{"compound": "hydroxylated rutile SnO2(110) with 4.7 terminal OH and 4.7 μ-OH per nm²", "system": "reaction O-InCl2* + H2O → O-InCl(OH)* + HCl (co-reactant's ligand exchange; following O-H* + InCl3 → O-InCl2* + HCl; the grafted In is bonded to one O and one OH of the surface), cell cross-section 1.29 nm² parallel to the surface", "method": "r²SCAN+rVV10", "remark": "sensitive to the slab's thickness", "d(H–Cl) at the TS (bond formed) [Å]": 1.43, "d(In–O) at the TS (bond formed) [Å]": 2.03, "TS bond length of the O–H bond that is cleaved [Å]": 1.38, "TS bond length of the In–Cl bond that is cleaved [Å]": 3.46, "lower bound on ν‡ (imaginary mode, absolute value) [cm-1]": 143}